Computed values

1. yttrium telluride Y<sub>8</sub>Te<sub>3</sub> in C2/m: r2SCAN shortest center-to-vertex distance in the Y coordination polyhedron 3.113 Å, longest Y–X distance (X = first-shell neighbor) 4.180 Å